Computed values

When Y3BiO4Se2 (space group Amm2, no. 38) is calculated with TPSS, the directionally averaged hole effective mass (harmonic mean) is 0.672 m_e.
When Al3SbAs2 (space group Cmc21) is calculated with PBEsol, the directionally averaged hole effective mass (harmonic mean) is 0.260 m_e, the arithmetic mean of the Voigt and Reuss shear moduli is 34.06 GPa, the modulus of elasticity (Hill average) is 87.06 GPa, the highest Gamma-point phonon wavenumber of the calculated cell is 349.1 1/cm and the enthalpy of mixing ΔH_mix from the P63mc end members AlSb and AlAs is 11.84 meV per atom.
When LiCuClBr (space group P3m1, no. 156) is calculated with PBE (remark: doubtful), the directionally averaged hole effective mass (harmonic mean) is 1.241 m_e.
We ran PBE on Al7GaP2As6 (space group Imm2, no. 44) and found that its directionally averaged hole effective mass (harmonic mean) is 0.247 m_e.
When K4HgAsP (space group R3m, no. 160) is calculated with WC, the directionally averaged hole effective mass (harmonic mean) is 2.038 m_e.
We ran RPBE on Mg3ZnTe4 (space group P-43m) and found that its directionally averaged hole effective mass (harmonic mean) is 0.372 m_e and its enthalpy of mixing ΔH_mix from the F-43m end members ZnTe and MgTe is 10.86 meV per atom.
We ran LDA on TlMgCl3 (space group P6_3/mmc, no. 194) and found that its directionally averaged hole effective mass (harmonic mean) is 1.636 m_e.
When Zr2SnGeSi2N8 (space group Pm) is calculated with MS2 (remark: doubtful), the directionally averaged hole effective mass (harmonic mean) is 1.598 m_e.
When CdAl2S4 (space group C2) is calculated with mBJ (remark: doubtful), the directionally averaged hole effective mass (harmonic mean) is 2.109 m_e.
When Al6As2PSb3 (space group Cm, no. 8) is calculated with PBE, the directionally averaged hole effective mass (harmonic mean) is 0.212 m_e.
When HfZrGe2O8 (space group P422, no. 89) is calculated with PBEsol (remark: doubtful), the directionally averaged hole effective mass (harmonic mean) is 2.460 m_e.
When a 2D sheet of InGaS2 (space group P-3m1, no. 164) (1L) is calculated with PBEsol+D3, the directionally averaged hole effective mass (harmonic mean) is 3.661 m_e.
When TiGe2O6 (space group C2, no. 5) is calculated with PBE (remark: doubtful), the directionally averaged hole effective mass (harmonic mean) is 4.610 m_e.
When Sc2TiSiO7 (space group Cm, no. 8) is calculated with PBE (remark: doubtful), the directionally averaged hole effective mass (harmonic mean) is 4.654 m_e.
When BiSb3Se4Te2 (space group Pm) is calculated with r2SCAN+D3(BJ), the directionally averaged hole effective mass (harmonic mean) is 0.313 m_e.
We ran LDA on MgGeBr6 (space group R3, no. 146) (remark: doubtful) and found that its directionally averaged hole effective mass (harmonic mean) is 1.401 m_e.
When AgInBr4 (space group P21/c) is calculated with PBEsol+D3(BJ), the directionally averaged hole effective mass (harmonic mean) is 0.974 m_e.
We ran PBE on Mg4ZnO5 (space group C2/m, no. 12) and found that its directionally averaged hole effective mass (harmonic mean) is 1.239 m_e.
We ran LDA on Ge2SSe (space group P2_1/m, no. 11) and found that its directionally averaged hole effective mass (harmonic mean) is 0.466 m_e.
We ran r2SCAN+rVV10 on a 2D sheet of WMoO6 (space group Pmc2_1, no. 26) (1L) and found that its directionally averaged hole effective mass (harmonic mean) is 1.183 m_e.
We ran LDA on MoSeTe (space group Pm, no. 6) and found that its directionally averaged hole effective mass (harmonic mean) is 1.308 m_e.
When LiAgI2O6 (space group P3) is calculated with r²SCAN, the directionally averaged hole effective mass (harmonic mean) is 1.833 m_e.
We ran PBE+D3 on a 2D sheet of AgGaBr4 (space group C2/m, no. 12) (1L) and found that its directionally averaged hole effective mass (harmonic mean) is 0.917 m_e.
When Mg2TiGeO6 (space group R3, no. 146) is calculated with r²SCAN, the directionally averaged hole effective mass (harmonic mean) is 1.578 m_e and the enthalpy of mixing ΔH_mix from the R-3 end members MgTiO3 and MgGeO3 is 24.66 meV per atom.
When W3MoS6Se2 (space group Cm, no. 8) is calculated with LDA, the directionally averaged hole effective mass (harmonic mean) is 0.705 m_e.
We ran rVV10 on Ga4TeSe2S (space group Cm, no. 8) and found that its directionally averaged hole effective mass (harmonic mean) is 0.234 m_e, its arithmetic mean of the Voigt and Reuss shear moduli is 17.17 GPa, its modulus of elasticity (Hill average) is 43.30 GPa, its highest Gamma-point phonon wavenumber of the calculated cell is 290.8 1/cm, its enthalpy of mixing ΔH_mix from the Cm end members Ga4Se3S and Ga4Te3S is 11.79 meV per atom and its VRH Poisson's ratio is 0.261.
We ran PBEsol on SiGe5N8 (space group R-3m, no. 166) and found that its directionally averaged hole effective mass (harmonic mean) is 0.762 m_e and its enthalpy of mixing ΔH_mix from the Fd-3m end members Si3N4 and Ge3N4 is 1.038 meV per atom.
We ran r²SCAN on HfSnSi2O8 (space group I-4, no. 82) (remark: doubtful) and found that its directionally averaged hole effective mass (harmonic mean) is 1.646 m_e.
When BiSbBr6 (space group R3, no. 146) is calculated with LDA, the directionally averaged hole effective mass (harmonic mean) is 7.471 m_e.
When BaAg2TiS4 (space group I222, no. 23) is calculated with rev-vdW-DF2, the directionally averaged hole effective mass (harmonic mean) is 0.285 m_e.
We ran PBEsol on InGaAl4N6 (space group Cm, no. 8) and found that its directionally averaged hole effective mass (harmonic mean) is 0.747 m_e and its enthalpy of mixing ΔH_mix from the Cm end members GaAl2N3 and InAl2N3 is 0.679 meV per atom.
We ran GLLB-SC on α-GeSe (space group Pnma, no. 62) (remark: doubtful) and found that its directionally averaged hole effective mass (harmonic mean) is 0.356 m_e.